Relaxed structures from a DFT study of Co on Si's site at the 90° Shockley partial in Si (Fd-3m)

They can include metastable forms and reference structures, such as a clean host or a free molecule. Learned potentials proposed many of the starting structures, and made any amorphous part.

The defect in the dipole's cell (CoSi575, charge -2, net moment 0.9 μB), relaxed in r2SCAN:
576
Lattice="18.8602 -18.9094 0.0129 21.0645 18.9094 -0.0214 0 0 15.3992" pbc="T T T"
Si 19.64 -16.148 0.014
Si 21.828 -15.344 0.017
Si 15.065 -13.002 0.012
Si 21.74 -12.985 0.013
Si 17.286 -12.204 0.015
Si 23.924 -12.15 0.012
Si 10.544 -9.876 0.016
Si 17.258 -9.839 0.013
Si 23.902 -9.806 0.009
Si 19.483 -9.05 0.013
Si 19.515 -6.691 0.014
Si 26.131 -6.673 0.001
Si 8.261 -5.886 0.01
Si 15.064 -5.899 0.007
Si 21.741 -5.896 0.012
Si 28.328 -5.868 0
Si 15.168 -3.534 0.009
Si 21.846 -3.542 0.016
Si 3.679 -2.759 0.017
Si 17.438 -2.756 0.01
Si 24.073 -2.744 0.006
Si 17.749 -0.409 0.018
Si 24.405 -0.406 0.002
Si 1.078 0.396 0.021
Si 19.985 0.397 0.002
Si 20.274 2.744 0.013
Si 34.001 2.7 0.005
Si 7.343 2.793 0.002
Si 13.753 2.891 0.019
Si 29.299 3.405 0.041
Si 22.523 3.537 0.013
Si 36.213 3.542 -0.001
Si 15.964 3.599 0.011
Si 29.351 5.806 0.021
Si 16.022 5.935 0.01
Si 22.627 5.894 0.009
Si 31.596 6.63 -0.003
Si 18.234 6.706 0.006
Si 24.872 6.664 0.01
Si 24.899 9.033 0.004
Si 18.251 9.053 0.004
Si 13.849 9.827 0.021
Si 20.46 9.845 -0.001
Si 27.131 9.823 0.014
Si 13.818 12.16 0.046
Si 20.421 12.201 -0.008
Si 27.106 12.2 0
Si 22.632 12.99 -0.008
Si 22.535 15.35 -0.013
Si 3.346 -0.398 0.076
Si 7.632 0.429 0.071
Si 30.587 -2.859 0.152
Si 13.356 0.608 0.265
Si 31.088 -0.613 0.647
Si 11.143 0.615 1.258
Si 33.308 -0.596 1.643
Si 11.722 -3.429 1.808
Si 10.585 2.867 1.761
Si 16.318 -16.149 1.934
Si 18.52 -15.346 1.94
Si 18.42 -12.989 1.937
Si 25.026 -12.953 1.922
Si 13.889 -12.26 1.935
Si 20.627 -12.195 1.936
Si 13.889 -9.867 1.929
Si 20.595 -9.839 1.934
Si 27.186 -9.808 1.905
Si 16.127 -9.064 1.939
Si 29.401 -9.071 1.915
Si 9.428 -9.048 1.942
Si 22.803 -9.035 1.936
Si 16.163 -6.689 1.943
Si 22.831 -6.684 1.936
Si 29.389 -6.743 1.911
Si 9.435 -6.643 1.93
Si 18.408 -5.906 1.941
Si 25.045 -5.897 1.929
Si 11.684 -5.829 1.87
Si 4.835 -3.536 1.946
Si 18.514 -3.544 1.947
Si 25.131 -3.545 1.932
Si 33.739 -2.885 1.916
Si 14.056 -2.704 1.912
Si 20.762 -2.748 1.939
Si 21.025 -0.397 1.94
Si 27.539 -0.4 1.879
Si 23.28 0.395 1.905
Si 37.689 0.398 1.889
Si 23.619 2.737 1.937
Si 4.077 2.763 1.932
Si 16.98 2.751 1.941
Si 32.717 3.377 1.924
Si 19.205 3.543 1.94
Si 25.917 3.467 1.92
Si 6.229 3.613 1.905
Si 12.72 3.728 1.924
Si 25.991 5.847 1.926
Si 32.713 5.792 1.918
Si 19.307 5.897 1.933
Si 12.739 6.037 1.93
Si 14.957 6.735 1.935
Si 21.53 6.693 1.932
Si 8.344 6.776 1.862
Si 28.266 9.019 1.938
Si 14.955 9.063 1.941
Si 21.56 9.053 1.927
Si 17.155 9.845 1.927
Si 23.786 9.839 1.926
Si 17.114 12.189 1.919
Si 23.758 12.205 1.921
Si 19.307 12.986 1.917
Si 25.981 13.006 1.925
Si 19.205 15.338 1.904
Si 21.392 16.14 1.909
Si 21.068 18.499 1.911
Si 31.591 -6.01 2.012
Si 27.346 -2.762 1.955
Si 7.059 -2.707 1.956
Si 14.539 -0.377 2.012
Si 4.478 0.415 1.997
Si 16.756 0.398 1.967
Si 30.366 2.633 2.022
Si 28.246 6.62 1.959
Si 31.571 -3.687 2.077
Si 6.792 -0.339 2.106
Si 29.753 0.333 2.303
Si 11.245 -0.344 3.468
Si 34.254 0.336 3.651
Si 9.473 3.687 3.695
Si 26.088 -9.063 3.84
Si 12.772 -9.035 3.846
Si 12.791 -6.637 3.825
Si 28.304 -6.033 3.847
Si 10.663 -2.65 3.756
Si 36.564 -0.417 3.769
Si 1.094 0.402 3.834
Si 26.496 0.369 3.803
Si 33.98 2.701 3.818
Si 13.697 2.782 3.832
Si 36.204 3.529 3.829
Si 9.452 6.013 3.764
Si 24.88 6.675 3.848
Si 11.644 6.781 3.848
Si 18.242 9.034 3.849
Si 11.635 9.103 3.849
Si 24.914 9.051 3.847
Si 20.414 12.191 3.844
Si 27.148 12.248 3.845
Si 22.622 12.979 3.845
Si 22.518 15.337 3.835
Si 18.106 16.145 3.829
Si 19.645 -16.147 3.864
Si 21.831 -15.341 3.868
Si 15.06 -13.014 3.855
Si 21.733 -12.99 3.862
Si 17.284 -12.214 3.86
Si 23.925 -12.19 3.858
Si 10.546 -9.876 3.862
Si 17.259 -9.849 3.859
Si 23.888 -9.846 3.857
Si 19.483 -9.058 3.86
Si 19.516 -6.698 3.861
Si 26.088 -6.736 3.851
Si 15.05 -5.873 3.866
Si 21.739 -5.9 3.86
Si 8.323 -5.807 3.863
Si 28.318 -3.727 3.851
Si 34.814 -3.608 3.864
Si 15.127 -3.497 3.874
Si 21.841 -3.545 3.861
Si 8.313 -3.391 3.854
Si 3.654 -2.768 3.86
Si 24.067 -2.755 3.857
Si 17.416 -2.744 3.874
Si 3.329 -0.406 3.864
Si 17.72 -0.397 3.935
Si 24.279 -0.4 3.853
Si 13.444 0.423 3.906
Si 19.98 0.398 3.894
Si 20.279 2.747 3.866
Si 26.977 2.694 3.893
Si 7.298 2.895 3.856
Si 15.916 3.548 3.863
Si 22.526 3.543 3.859
Si 29.353 5.815 3.914
Si 16.002 5.9 3.86
Si 22.633 5.903 3.857
Si 31.603 6.629 3.852
Si 18.218 6.683 3.857
Si 13.859 9.813 3.873
Si 20.451 9.834 3.853
Si 27.151 9.856 3.854
Si 13.84 12.135 3.899
Si 16.017 12.957 3.853
Si 30.456 -2.873 4.008
Si 29.314 3.416 3.974
Si 7.706 0.604 4.123
Si 29.889 -0.623 4.503
Si 9.912 0.608 5.125
Si 27.687 -0.615 5.534
Si 10.45 2.854 5.628
Si 11.714 -3.438 5.741
Si 33.419 -0.429 5.683
Si 37.695 0.394 5.692
Si 8.357 6.752 5.715
Si 21.1 18.508 5.735
Si 16.297 -16.156 5.78
Si 18.505 -15.357 5.788
Si 18.411 -12.998 5.788
Si 25.023 -12.941 5.797
Si 13.936 -12.21 5.781
Si 20.62 -12.206 5.788
Si 13.911 -9.835 5.77
Si 20.585 -9.849 5.788
Si 27.193 -9.824 5.76
Si 9.428 -9.05 5.788
Si 22.793 -9.055 5.782
Si 29.4 -9.062 5.79
Si 16.145 -9.049 5.782
Si 9.435 -6.65 5.785
Si 16.177 -6.683 5.781
Si 22.813 -6.708 5.786
Si 29.394 -6.741 5.794
Si 31.602 -6.006 5.831
Si 18.419 -5.904 5.786
Si 25.024 -5.938 5.779
Si 11.68 -5.835 5.764
Si 4.818 -3.553 5.778
Si 25.083 -3.602 5.786
Si 18.528 -3.547 5.788
Si 27.295 -2.897 5.763
Si 33.701 -2.794 5.768
Si 7.028 -2.71 5.77
Si 14.02 -2.698 5.824
Si 20.776 -2.748 5.79
Si 21.061 -0.4 5.807
Si 4.313 0.407 5.818
Si 23.293 0.405 5.8
Si 16.97 2.746 5.793
Si 4.078 2.773 5.781
Si 23.604 2.752 5.794
Si 19.203 3.537 5.79
Si 25.875 3.527 5.797
Si 32.853 3.503 5.779
Si 6.236 3.632 5.8
Si 12.665 3.586 5.756
Si 12.704 5.934 5.762
Si 19.306 5.895 5.784
Si 25.975 5.889 5.788
Si 32.78 5.877 5.771
Si 14.923 6.689 5.784
Si 21.533 6.685 5.785
Si 28.228 6.663 5.808
Si 14.94 9.027 5.794
Si 21.56 9.045 5.778
Si 28.259 9.046 5.786
Si 17.147 9.814 5.774
Si 23.788 9.822 5.779
Si 17.12 12.156 5.764
Si 23.754 12.19 5.769
Si 19.306 12.984 5.767
Si 25.973 12.991 5.769
Si 19.216 15.342 5.757
Si 21.404 16.144 5.761
Si 31.576 -3.683 5.874
Si 6.525 -0.374 5.881
Si 16.601 0.405 5.864
Si 30.63 2.675 5.878
Si 14.278 -0.337 5.955
Si 31.234 0.364 6.123
Si 9.816 -0.372 7.312
Si 10.411 -2.681 7.597
Si 36.722 -0.411 7.649
Si 26.771 0.323 7.55
Si 34.515 0.369 7.579
Si 9.468 3.678 7.589
Si 9.443 6.002 7.643
Si 19.638 -16.15 7.716
Si 21.827 -15.347 7.718
Si 15.069 -12.998 7.712
Si 21.737 -12.989 7.714
Si 17.29 -12.202 7.715
Si 23.922 -12.157 7.713
Si 10.548 -9.868 7.715
Si 17.26 -9.836 7.713
Si 23.897 -9.815 7.71
Si 12.782 -9.054 7.697
Si 19.485 -9.049 7.713
Si 26.105 -9.032 7.687
Si 12.814 -6.67 7.676
Si 19.517 -6.688 7.715
Si 26.124 -6.692 7.704
Si 8.26 -5.886 7.709
Si 15.068 -5.897 7.709
Si 21.744 -5.895 7.714
Si 28.339 -5.929 7.716
Si 28.381 -3.587 7.722
Si 34.808 -3.635 7.668
Si 8.187 -3.511 7.698
Si 15.172 -3.532 7.71
Si 21.852 -3.536 7.718
Si 3.679 -2.759 7.718
Si 17.443 -2.754 7.715
Si 24.089 -2.749 7.714
Si 17.762 -0.408 7.731
Si 24.455 -0.408 7.659
Si 1.074 0.395 7.727
Si 20.006 0.396 7.729
Si 20.279 2.744 7.72
Si 27.026 2.681 7.677
Si 34.013 2.704 7.705
Si 7.342 2.793 7.702
Si 13.751 2.893 7.719
Si 29.331 3.431 7.739
Si 22.528 3.536 7.727
Si 36.222 3.546 7.698
Si 15.963 3.6 7.713
Si 29.361 5.826 7.716
Si 16.021 5.936 7.712
Si 22.63 5.894 7.716
Si 31.606 6.641 7.696
Si 11.647 6.746 7.685
Si 18.233 6.707 7.708
Si 24.876 6.656 7.728
Si 24.901 9.029 7.713
Si 11.64 9.071 7.693
Si 18.25 9.054 7.704
Si 13.852 9.817 7.718
Si 20.459 9.846 7.701
Si 27.131 9.824 7.715
Si 13.827 12.147 7.742
Si 20.421 12.202 7.694
Si 27.105 12.201 7.7
Si 16.019 12.939 7.68
Si 22.632 12.99 7.694
Si 22.535 15.35 7.69
Si 18.104 16.133 7.678
Si 30.598 -2.865 7.831
Si 3.343 -0.399 7.779
Si 7.629 0.429 7.771
Si 13.354 0.61 7.967
Si 31.147 -0.617 8.293
Si 11.14 0.615 8.958
Si 33.332 -0.612 9.331
Si 11.722 -3.429 9.507
Si 10.583 2.868 9.461
Si 16.318 -16.148 9.638
Si 18.52 -15.346 9.642
Si 18.42 -12.988 9.638
Si 25.025 -12.954 9.625
Si 13.895 -12.255 9.635
Si 20.628 -12.194 9.637
Si 13.893 -9.863 9.629
Si 20.597 -9.837 9.635
Si 27.185 -9.81 9.611
Si 16.131 -9.061 9.64
Si 29.4 -9.077 9.63
Si 9.429 -9.047 9.642
Si 22.805 -9.033 9.637
Si 29.388 -6.753 9.642
Si 16.168 -6.685 9.644
Si 22.836 -6.681 9.637
Si 9.435 -6.643 9.63
Si 18.415 -5.902 9.643
Si 25.051 -5.892 9.63
Si 11.684 -5.828 9.57
Si 4.834 -3.537 9.647
Si 18.526 -3.539 9.649
Si 25.152 -3.539 9.642
Si 33.748 -2.9 9.608
Si 27.377 -2.77 9.649
Si 14.056 -2.703 9.612
Si 20.779 -2.746 9.646
Si 21.099 -0.399 9.648
Si 27.617 -0.408 9.594
Si 23.396 0.376 9.631
Si 37.691 0.398 9.612
Si 23.646 2.726 9.641
Si 4.076 2.763 9.633
Si 16.98 2.752 9.642
Si 32.729 3.387 9.622
Si 19.205 3.544 9.643
Si 6.228 3.612 9.606
Si 12.718 3.729 9.624
Si 26.005 5.824 9.645
Si 32.721 5.8 9.617
Si 19.306 5.898 9.634
Si 12.738 6.038 9.632
Si 14.955 6.736 9.636
Si 21.531 6.693 9.636
Si 8.343 6.775 9.564
Si 28.267 9.019 9.637
Si 14.954 9.064 9.644
Si 21.561 9.052 9.629
Si 17.154 9.846 9.628
Si 23.786 9.838 9.63
Si 17.114 12.189 9.622
Si 23.758 12.205 9.623
Si 19.307 12.987 9.619
Si 25.98 13.005 9.626
Si 19.205 15.339 9.609
Si 21.392 16.141 9.612
Si 21.069 18.5 9.624
Si 31.595 -6.025 9.701
Si 7.058 -2.707 9.656
Si 14.538 -0.376 9.711
Si 4.477 0.414 9.699
Si 16.755 0.4 9.67
Si 30.386 2.65 9.717
Si 25.946 3.43 9.662
Si 28.253 6.62 9.661
Si 31.582 -3.708 9.755
Si 6.791 -0.339 9.806
Si 29.839 0.341 9.93
Si 11.242 -0.344 11.165
Si 34.206 0.324 11.369
Si 9.472 3.686 11.396
Si 26.087 -9.053 11.543
Si 12.774 -9.033 11.546
Si 12.792 -6.635 11.525
Si 10.661 -2.651 11.454
Si 36.534 -0.419 11.482
Si 1.096 0.403 11.542
Si 33.971 2.695 11.523
Si 13.695 2.781 11.53
Si 36.198 3.525 11.532
Si 9.451 6.012 11.466
Si 24.917 9.044 11.548
Si 20.413 12.192 11.545
Si 27.148 12.246 11.546
Si 22.621 12.981 11.545
Si 22.517 15.339 11.537
Si 18.098 16.145 11.532
Si 19.645 -16.145 11.566
Si 21.831 -15.339 11.569
Si 15.058 -13.016 11.556
Si 21.734 -12.987 11.563
Si 17.283 -12.215 11.561
Si 23.926 -12.185 11.559
Si 10.548 -9.875 11.562
Si 17.261 -9.849 11.56
Si 23.89 -9.84 11.559
Si 19.486 -9.055 11.561
Si 19.524 -6.696 11.562
Si 26.089 -6.722 11.558
Si 28.289 -5.989 11.56
Si 15.051 -5.871 11.565
Si 21.749 -5.894 11.563
Si 8.322 -5.808 11.563
Si 28.307 -3.669 11.596
Si 34.806 -3.611 11.568
Si 15.128 -3.496 11.572
Si 21.863 -3.542 11.565
Si 8.313 -3.392 11.554
Si 3.653 -2.768 11.562
Si 17.419 -2.743 11.571
Si 24.092 -2.749 11.575
Si 3.33 -0.406 11.568
Si 17.734 -0.397 11.627
Si 24.431 -0.415 11.594
Si 13.439 0.423 11.603
Si 20.004 0.394 11.583
Si 27.038 2.61 11.635
Si 20.287 2.744 11.563
Si 7.298 2.895 11.557
Si 22.538 3.531 11.559
Si 15.913 3.55 11.562
Si 29.362 5.815 11.612
Si 16 5.903 11.561
Si 22.638 5.894 11.555
Si 31.607 6.632 11.551
Si 18.216 6.686 11.556
Si 24.887 6.664 11.554
Si 11.644 6.778 11.553
Si 18.24 9.036 11.55
Si 11.634 9.1 11.559
Si 13.855 9.818 11.576
Si 20.449 9.835 11.553
Si 27.152 9.852 11.555
Si 13.833 12.14 11.603
Si 16.013 12.956 11.555
Si 30.477 -2.886 11.665
Si 26.752 0.198 11.696
Si 29.329 3.42 11.676
Si 7.707 0.604 11.823
Si 29.782 -0.677 12.073
Si 9.912 0.607 12.825
Si 10.451 2.852 13.328
Si 11.713 -3.439 13.44
Si 27.363 -2.555 13.447
Co 27.97 -0.435 13.397
Si 33.302 -0.449 13.384
Si 37.68 0.392 13.395
Si 8.357 6.755 13.415
Si 21.091 18.508 13.437
Si 16.294 -16.155 13.481
Si 18.504 -15.354 13.489
Si 18.414 -12.992 13.488
Si 25.023 -12.939 13.497
Si 13.929 -12.216 13.482
Si 20.625 -12.195 13.488
Si 13.908 -9.839 13.47
Si 20.597 -9.834 13.488
Si 27.192 -9.82 13.461
Si 9.427 -9.054 13.489
Si 16.143 -9.051 13.482
Si 22.808 -9.026 13.482
Si 29.394 -9.049 13.492
Si 9.434 -6.653 13.485
Si 16.176 -6.684 13.48
Si 22.846 -6.669 13.488
Si 29.38 -6.724 13.494
Si 31.588 -5.995 13.533
Si 18.419 -5.905 13.484
Si 25.063 -5.864 13.482
Si 11.679 -5.836 13.463
Si 4.819 -3.554 13.478
Si 18.53 -3.547 13.484
Si 25.189 -3.505 13.498
Si 33.681 -2.798 13.468
Si 7.029 -2.71 13.47
Si 14.019 -2.698 13.521
Si 20.778 -2.749 13.486
Si 21.078 -0.402 13.496
Si 4.319 0.408 13.518
Si 23.321 0.386 13.489
Si 16.968 2.745 13.488
Si 23.615 2.735 13.49
Si 4.08 2.774 13.481
Si 19.202 3.536 13.483
Si 25.893 3.491 13.497
Si 32.837 3.492 13.482
Si 6.237 3.634 13.5
Si 12.666 3.583 13.456
Si 12.706 5.93 13.462
Si 19.305 5.894 13.48
Si 25.982 5.862 13.486
Si 32.772 5.868 13.472
Si 14.921 6.693 13.485
Si 21.533 6.683 13.479
Si 28.229 6.653 13.508
Si 14.937 9.033 13.496
Si 21.561 9.043 13.474
Si 28.259 9.038 13.486
Si 17.146 9.815 13.475
Si 23.787 9.825 13.473
Si 17.116 12.158 13.467
Si 23.753 12.192 13.466
Si 19.303 12.986 13.467
Si 25.973 12.99 13.468
Si 19.209 15.343 13.458
Si 21.398 16.144 13.462
Si 31.553 -3.673 13.573
Si 6.528 -0.374 13.582
Si 14.276 -0.338 13.649
Si 16.598 0.405 13.55
Si 30.61 2.662 13.583
Si 31.054 0.321 13.832
Si 9.818 -0.372 15.012
Si 26.713 0.204 15.172
Si 10.412 -2.682 15.297
Si 36.682 -0.415 15.339
Si 34.456 0.361 15.257
Si 9.469 3.678 15.288
Si 9.444 6.002 15.341
Si 12.778 -9.059 15.397
Si 26.108 -9.017 15.384
Si 12.811 -6.674 15.375
Si 34.793 -3.63 15.371
Si 8.188 -3.511 15.397
Si 28.354 -3.498 15.388
Si 27.002 2.603 15.378
Si 11.648 6.745 15.382
Si 11.64 9.07 15.386
Si 16.013 12.943 15.381
Si 18.092 16.133 15.377
